cubic V2MoMn (space group F-43m), (110) face, 6.2 Å thin film
functional: DFT-PBEsol
surface energy γ: 3.22 J m-2

Heusler Co2MnGa (space group Fm-3m), (110) face, 6.0 Å thin film
functional: rSCAN
remark: doubtful: it includes the strain energy of another functional's geometry
surface energy γ: 2.21 J m-2